Computed values

transition-state theory on HSE06-D3(BJ)//r2SCAN+rVV10 run on H-terminated Si(001)-(2×1), reaction Si2H6(g) + H* → SiH3* + SiH4(g) (exchange with a surface group; the molecule's Si atom gives one of its own H atoms to the leaving group, and takes the surface's) at a surface Si atom, A = 2.36 nm² per surface cell (remark: not checked against measurements) finished: base-10 logarithm of the per-site rate (s⁻¹, per free site) of barrier crossing from the gas at 1 Torr and 400 °C = -8.1, base-10 logarithm of the per-site rate (s⁻¹, per free site) of barrier crossing from the gas at 1 Torr and 600 °C = -5.6, base-10 logarithm of the per-site rate (s⁻¹, per free site) of barrier crossing from the gas at 1 Torr and 800 °C = -4.0, base-10 logarithm of the per-site rate (s⁻¹, per free site) of barrier crossing from the gas at 1 Torr and 1000 °C = -2.9, base-10 logarithm of the rate constant (s⁻¹) at 400 °C, with the adsorbed state as the initial state = -1.2, base-10 logarithm of the rate constant (s⁻¹) at 600 °C, with the adsorbed state as the initial state = 2.0
transition-state theory on HSE06-D3(BJ)//r2SCAN+rVV10 run on low-cristobalite SiO2(101) carrying 4.9 single silanol (≡Si–OH) sites per nm², etch step (*O)3Si(SH) + H2O(g) → (*O)2Si(OH)(SH) + *OH (H2O breaking the Si-O back bond), simulation cell of 1.63 nm² (remark: r2SCAN+rVV10 missed its lab check on barriers) finished: log10 reaction rate (s⁻¹ per free site, from gas, 1 Torr, 25 °C) = -20.4, log10 reaction rate (s⁻¹ per free site, from gas, 1 Torr, 250 °C) = -11.0, log10 reaction rate (s⁻¹ per free site, from gas, 1 Torr, 600 °C) = -5.9, log10 of the forward rate constant (s⁻¹) at 25 °C, starting from the adsorbed reactant = -18.7, log10 of the forward rate constant (s⁻¹) at 250 °C, starting from the adsorbed reactant = -5.8, log10 of the forward rate constant (s⁻¹) at 600 °C, starting from the adsorbed reactant = 1.0
transition-state theory on ωB97M-V//r2SCAN+rVV10 with a CCSD(T) cluster correction run on Si0.5Ge0.5(100)-(2×1) with its dimer atoms each bearing one H, etch step (*Si)2GeF2 + HF(g) → (*Si)GeF3 + *SiH (HF breaking the Ge-Si back bond; once the site has reacted with 1 HF), starting geometry around one Ge atom: Ge-F bonds of 1.74 and 1.76 Å, Ge-Si bonds of 2.39 and 2.39 Å, in a cell of 1.22 nm² (remark: r2SCAN+rVV10 missed its lab check on barriers; one random arrangement of the alloy) finished: log10 of the rate per empty site in s⁻¹ for gas-phase reactant at 1 Torr crossing the barrier at 25 °C = -28.1, log10 of the rate per empty site in s⁻¹ for gas-phase reactant at 1 Torr crossing the barrier at 250 °C = -14.8, log10 of the rate per empty site in s⁻¹ for gas-phase reactant at 1 Torr crossing the barrier at 600 °C = -7.6, base-10 logarithm of the forward rate constant in s⁻¹ at 25 °C, with the adsorbed state as the initial state = -24.6, base-10 logarithm of the forward rate constant in s⁻¹ at 250 °C, with the adsorbed state as the initial state = -8.6, base-10 logarithm of the forward rate constant in s⁻¹ at 600 °C, with the adsorbed state as the initial state = -0.1